Computed values

PBE+D3(BJ) gives a freestanding sheet of ordered Hf<sub>0.5</sub>Zr<sub>0.5</sub>Se<sub>2</sub> (C2/m) (2 layers) an ionisation energy of 5.46 eV.

DFT-PBE predicts that a freestanding sheet of ordered Al<sub>0.875</sub>Ga<sub>0.125</sub>Te<sub>0.5</sub>Se<sub>0.5</sub> has an ionisation energy of 5.15 eV.